First-principles data

Formula, Symmetry, Method, V/N [Å³/atom]
In4Sn2TeS, I-4, OFR2, 33